DFT results

With DFT (r2SCAN), we obtain for NbFe2Ru [F-43m] a unscreened plasma energy of free electrons of 2.97 eV, a lowest plasmon of 9.96 eV, a sunlight absorbed by an opaque piece of 38 %, a daylight through a 10 nm film of 15 % and a mean interband ε2 from 800 to 2500 nm of 59.
With DFT (r2SCAN), we obtain for Sc2SiC [C2/c] an electrons per atom (filled shells, Sc 3d) of 1.7, an electrons per atom (filled shells, Si 3p) of 3.1, an electrons per atom (filled shells, C 2p) of 3.5 and a band centre from the Fermi level (filled shells, C 2p) of -2.02 eV.